Simulation summary

monoclinic HfSn<sub>2</sub>S<sub>5</sub>Se (Cm, monoclinic)
functional: HSE06
calculated E<sub>g</sub>^dir: 1.836 eV

monoclinic Ba<sub>2</sub>SiSe<sub>2</sub>S<sub>2</sub> (P2<sub>1</sub>/m, monoclinic)
functional: GW (G0W0 from HSE06)
calculated E<sub>g</sub>^dir: 4.130 eV

CsBiS2 (R3m), on the lattice of RbBiS2
functional: HSE06
calculated E<sub>g</sub>^dir: 2.144 eV
directionally averaged hole effective mass (harmonic mean): 1.231 m₀
experimental value: unstrained CsBiS2 (β, CsSbS2 type, P21/c): band gap 1.43 eV

orthorhombic CuAlSnSe<sub>4</sub> (Imma, orthorhombic), using the CuIrSnSe<sub>4</sub> cell parameters
functional: PBEsol
remark: doubtful: the gap is so narrow that the bands may be crossed or inverted
calculated E<sub>g</sub>^dir: 0.183 eV

hexagonal KYO<sub>2</sub> (P6<sub>3</sub>/mmc, hexagonal)
functional: GW (G0W0 from PBE)
calculated E<sub>g</sub>^dir: 5.857 eV

trigonal Ga<sub>6</sub>P<sub>2</sub>AsSb<sub>3</sub> (P3m1, trigonal), +2% isotropic strain within the (0001) plane
functional: HSE06
calculated E<sub>g</sub>^dir: 0.214 eV
strain energy per atom: 8.344 meV atom⁻¹
⟨σ<sub>∥</sub>⟩ (tension positive): 2.716 GPa

ScHfTaO6 (P-31c)
functional: r2SCAN
calculated E<sub>g</sub>^dir: 4.262 eV

orthorhombic Ga<sub>2</sub>BPAs<sub>2</sub> (Imm2, orthorhombic)
functional: HSE06
calculated E<sub>g</sub>^dir: 1.353 eV
directionally averaged hole effective mass (harmonic mean): 0.205 m₀

trigonal CaK<sub>2</sub>Se<sub>2</sub> (P-3m1, trigonal), +0.8% isotropic strain within the (10-10) plane
functional: RS-DDH
calculated E<sub>g</sub>^dir: 3.523 eV

rhombohedral ordered Mg<sub>0.5</sub>Zn<sub>0.5</sub>S<sub>0.75</sub>Te<sub>0.25</sub> (R3m, rhombohedral)
functional: HSE06
calculated E<sub>g</sub>^dir: 1.209 eV

tetragonal ordered Zr<sub>0.5</sub>Ti<sub>0.5</sub>PdSi (P-4m2, tetragonal)
functional: DD-RSH-CAM
calculated E<sub>g</sub>^dir: 0.799 eV

tetragonal HgPbSe<sub>2</sub> (P-4m2, tetragonal), using the CdHgSe<sub>2</sub> cell parameters
functional: HSE06
calculated E<sub>g</sub>^dir: 1.136 eV